Calculated properties

[r2SCAN] LaPdGa in P-6m2, platinum substitutional on palladium (Pt_{Pd}), 5.56% Pt: density of states within about 0.4 eV of the Fermi energy = 0.720 states/eV per atom
[MACE-MPA-0 (machine-learned potential)] TaMn4Al3 in P4/mmm: lowest q = 0 optical phonon frequency ν_opt (minus sign if imaginary) = 92.05 cm^-1
[PBEsol] Ga5Al2P3As4 in P1, germanium substitutional on aluminum (Ge_{Al}) (next to 4 As), 1 in 4 (remark: doubtful): substitutional energy = 1.58 eV
[MS0] MgTaRuCo in F-43m, rhodium substitutional on cobalt (Rh_{Co}), 1 in 8 (remark: doubtful: it includes the strain energy of another functional's geometry): substitutional energy = -1.02 eV
[r2SCAN+D3(BJ)] CdCl2 in R-3m, isolated sheet, 1 layer: cleavage energy = 0.19 J/m²
[r2SCAN] YScCu2O2Se2 in P4mm: lattice parameter a = 3.777 angstrom, lattice constant c = 8.740 angstrom
[optB88-vdW] Ag8Al in I4/mmm, (001) face, 8.1 Å film: calculated electronic band gap = 0.00 eV
[LDA] IrIn8O8 in I4/mmm, lead substitutional on indium (Pb_{In}) (site 2 of 2), 1 in 16: density of states within about 0.4 eV of the Fermi energy = 0.268 states/eV per atom, net spin magnetic moment per cell = 0.001 μ_B, largest local magnetic moment (spin contribution) = 0.000 μ_B
[r2SCAN] Ga2CrAlO6 in R3: hole effective mass mh* harmonically averaged over directions = 3.939 m_e, Hill-averaged shear modulus GH = 121.7 GPa, VRH Young's modulus = 312.3 GPa, elastic stiffness constant C11 = 426.4 GPa, elastic stiffness constant C12 = 174.7 GPa, elastic stiffness constant C13 = 144.0 GPa
[SevenNet-0 (machine-learned potential)] Pt4CuAl7 in R3m, neutral oxygen at an interstitial site (O_{i}), 48-atom cell, from the pure elements: formation energy E_f = -1.31 eV
[HSE06] NaPbIrH6 in F-43m: calculated widest DOS gap near the Fermi level EF = 2.954 eV, calculated energy gap between occupied and unoccupied states = 2.954 eV
[PBEsol] pyrite-type GeN2: volume = 8.6 Å3/atom
[LDA] VIrAl2 in Fm-3m, (110) surface, 6.4 Å film: net magnetization = 0.56 μB per atom
[HISS] Cu3BiS4 in Pmn2_1: density of states within about 0.4 eV of the Fermi energy = 0.416 states/eV per atom
[HSE06] Zn2SiO4 in I-42m: calculated electronic band gap = 4.60 eV; vs observed: Zn2SiO4 (willemite, R-3): band gap 5.4 eV
[r2SCAN] MoSi2-type Ti2Pd, arsenic substitutional on titanium (As_{Ti}), 1 in 18: substitutional energy = -0.42 eV